Computed values

Calculations on the Cu_P× defect in tetragonal NpCuPO [P4/nmm] (32-atom cell, from the pure elements) with DFT-PBEsol yield an energy of formation of 2.55 eV.
Calculations on a neutral Sc-on-Al antisite in ScZnGaAl [Pmmm] (32-atom cell) with DFT-r2SCAN yield an average DOS within approximately ±0.4 eV of the Fermi level of 0.353 states/eV per atom.
Calculations on an ultrathin sheet of 14H polytype of lead iodide (3 layers) with TASK yield an EA of 2.87 eV.
Calculations on orthorhombic Ca2IrRhAl [Imm2] with r2SCAN-L yield an average DOS within approximately ±0.4 eV of the Fermi level of 0.464 states/eV per atom.
With DFT (LDA), we obtain for the V_In× defect (site 1 of 2) in trigonal InGa2PAs2 [P3m1] (36-atom cell, from the pure elements) (remark: doubtful: it includes the strain energy of another functional's geometry) an energy of formation of 2.31 eV.
With DFT-PBEsol, we obtain for the (0001) surface of Zn2Al3 [P-3m1] (11.5 Å film) an average DOS within approximately ±0.2 eV of the Fermi level of 0.456 states/eV per atom.
With DFT-r2SCAN, we obtain for the Sn_Ga defect in tetragonal Y2Zn4GaAl3 [P-4m2] (1 in 4) an average DOS within approximately ±0.4 eV of the Fermi level of 0.215 states/eV per atom.
Calculations on orthorhombic NiAgIn2 (100) [Imm2] (8.8 Å film) with DFT-HSE06 (remark: doubtful: it includes the strain energy of another functional's geometry) yield a γ_surf of 0.90 J/m².
Calculations on the (001) surface of MnPt3Cu [Cmcm] (3.9 Å film) with r2SCAN+rVV10 (remark: not the ground state) yield an average DOS within approximately ±0.2 eV of the Fermi level of 0.773 states/eV per atom, a near-EF spin polarization of 3.30 % and a maximum site-projected spin moment of 4.388 Bohr magnetons.
With DFT-PBEsol, we obtain for the Sc_Te× defect in tetragonal Sc2Te [I4/mmm] (30-atom cell) an average DOS within approximately ±0.4 eV of the Fermi level of 1.014 states/eV per atom.
Calculations on tetragonal SrFeCoSi2 (100) [I-4m2] (7.9 Å film) with DFT-PBEsol yield a magnetic moment of 0.13 μ_B/atom.
With rev-vdW-DF2, we obtain for an ultrathin sheet of monoclinic NbTeSeI2 [C2/m] (2 layers) an EA of 4.27 eV.